First-principles data

Compound & Space group & Case & Method & Remark & Result \\
\hline
Heusler ScCu$_{2}$Al & - & (110) surface, 8.7 Å slab & GGA-PBEsol & - & D(E) averaged from about 0.2 eV below to about 0.2 eV above E$_{F}$ 0.565 states/eV per atom \\
RbLiZnO2 & C2/m & S substituting for O (3-fold site), 4.17% S & N12-SX & - & calculated largest gap near E$_{F}$ 3.812 eV; calculated HOMO-LUMO energy gap ΔE$_{HL}$ 3.812 eV \\
Ag1 B1 S2 & I$\bar{4}$2d & - & GGA-PBEsol & - & electron effective mass 0.36 m_0 \\
Ta4ZnGaC2 & P-6m2 & (11-20) surface, 4.6 Å film & HISS+SOC & doubtful: it includes the strain energy of another functional's geometry & surface energy σ 2.9 J m⁻² \\
KHS & Pmc21 & (110) surface, 4.1 Å film & GGA-PBEsol & - & film thickness measured between the outermost atomic centers 2.864 Å; minimum nearest-neighbour distance 1.354 Å \\
Co1 Ir1 & P$\bar{6}$m2 & - & DFT-LDA & - & magnetization M 0.8 Bohr magnetons per atom \\
UNi4Zn & F-43m & neutral Ni vacancy, 24-atom cell, from the pure elements & r²SCAN & doubtful: it includes the strain energy of another functional's geometry & formation energy 1.5 eV \\
Mo1 S3 Se1 Ta1 & P$\bar{3}$m1 & neutral vacant Mo site, 36 atoms per supercell & r²SCAN & - & D(E) averaged from about 0.4 eV below to about 0.4 eV above E$_{F}$ 0.360 states/eV per atom \\
Br4 K1 Na1 Tl2 & P2/m & Cd substitutional on Tl (site 1 of 2), on 1 of 8 sublattice sites & HSE & - & calculated largest gap near E$_{F}$ 1.468 eV; calculated HOMO-LUMO energy gap ΔE$_{HL}$ 1.259 eV; net spin magnetisation per cell 1 Bohr magnetons; largest atomic spin magnetic moment 0.340 Bohr magnetons \\
Hf5Zr2N7 & I4/mmm & - & GGA-PBEsol & - & D(E) averaged from about 0.4 eV below to about 0.4 eV above E$_{F}$ 0.301 states/eV per atom; Voigt–Reuss–Hill shear modulus 172.4 GPa; Young's modulus (Voigt–Reuss–Hill average) 429.2 GPa; C$_{11}$ 496.2 GPa; C$_{12}$ 237.3 GPa; C$_{13}$ 105.7 GPa \\
Ag1 Al5 Ga1 Sr1 & P4mm & - & GGA-PBEsol & - & aggregate compressional wave velocity V$_{P}$ 5.177 km s⁻¹; transverse sound velocity v$_{t}$ of the polycrystalline aggregate 2.795 km s⁻¹; elastic Debye temperature θ$_{D}$ 342.4 K \\
ScCuOS & P4/nmm & (101) surface, 9.9 Å film & HISS & doubtful: it includes the strain energy of another functional's geometry & surface energy σ 0.3 J m⁻² \\
As3 Sr5 & P6$_{3}$/mcm & Si substitutional on As, on 1 of 12 sublattice sites & HSE & - & substitution energy E$_{sub}$ 2.2 eV \\
In1 La2 Rh2 & P4/mbm & (100) surface, 11.4 Å slab & r²SCAN & - & D(E) averaged from about 0.2 eV below to about 0.2 eV above E$_{F}$ 0.562 states/eV per atom \\
zinc telluride & - & Ir substitutional on Zn, on 1 of 16 sublattice sites & GGA-PBEsol & doubtful: the cell isn't fully relaxed & net spin magnetisation per cell 1.889 Bohr magnetons; largest atomic spin magnetic moment 0.807 Bohr magnetons \\
Co4 Fe1 & P$\bar{3}$m1 & (10$\bar{1}$1) surface, 8.5 Å slab & BEEF-vdW & doubtful: it includes the strain energy of another functional's geometry & surface energy σ 2.3 J m⁻² \\